Computed values

PtS2 (platinum disulphide), 2D sheet | hybrid DFT (HSE06) | calculated smallest direct gap: 2.859 eV
orthorhombic Na3PAs2I2 (Fmm2, no. 42) | PET-OMAD-S (machine-learned potential) | formation enthalpy: -0.5 eV/atom
SnSi4C5 (P3m1) | GFN1-xTB (tight binding) | mh* (harmonic average over directions): 1.085 m₀ | GH: 121.4 GPa | E_VRH: 302.7 GPa | single-crystal elastic constant C11: 398.8 GPa | single-crystal elastic constant C12: 123.0 GPa
rhombohedral CuAlTi2O6 (R3, no. 146), ε_biax = -0.75% in the (0001) plane | DFT (r2SCAN) (remark: doubtful) | average electron effective mass: 3.13 m₀